Computed values

La3P2I in Immm, #71 by r2SCAN meta-GGA → minimum over directions of the r2SCAN phonon-limited resistivity ρ at 300 K 23.12 μΩ cm, resistivity ratio of the least conductive to the most conductive direction at the r2SCAN level 1.58, phonon-limited resistivity at 77 K from the Ziman formula (r2SCAN) 4.84 μΩ cm, phonon-limited temperature coefficient of resistivity α (r2SCAN, 300 K) 0.35 % per K, r2SCAN Drude scattering time τ at 300 K 11.9 fs, r2SCAN plasma frequency 3.93 eV
BiAsSe3 in R3m, #160 by r²SCAN+rVV10 → formation energy -0.2 eV/atom
Zn2Rh in P4/mmm, #123 by r2SCAN meta-GGA → total magnetic moment per atom 0.0 Bohr magnetons per atom
Al2TeS4 in C2/m, #12 by HSE06 hybrid DFT → computed minimum direct band gap 2.34 eV
AgYSe2 in R-3m, #166 by r2SCAN meta-GGA → calculated density 6.10 g/cm^3, atomisation energy per atom 4.41 eV/atom [experiment: AgYSe2 (orthorhombic, AgErSe2 type, P212121): density 5.79 g/cm³ (X-ray density)]
Ru2TcY3 in P-3m1, #164 by r²SCAN, from the optical spectrum → Drude plasma frequency 6.00 eV
NiAs-type SnAu by r2SCAN meta-GGA → r2SCAN resistivity of a square wire of width 8 nm at 300 K 25.0 μΩ cm
CaSrIBr3 in Pc, #7 by r²SCAN+rVV10 → computed electronic band gap 4.6 eV
SCl4 in Cmmm by HSE06 hybrid DFT → computed minimum direct band gap 1.38 eV
InZn2Y in Fm-3m, #225 by r2SCAN meta-GGA → calculated density 6.98 g/cm^3, atomisation energy per atom 2.69 eV/atom, DOS at EF 0.229 per eV per atom
Pb2Ru(CN)6 in P-3 by derived from perturbation theory for the dielectric response (r²SCAN) → in-plane birefringence Δn 0.000
ThMgH6 in R-3m by HSE06 hybrid DFT → computed minimum direct band gap 3.63 eV